Simulation summary

rhombohedral CdBr$_{2}$ (cadmium dibromide) (space group No. 166) by r2SCAN+D4, averaged at 300 K -> mean hole effective mass m$_{h}$* 2.76 m₀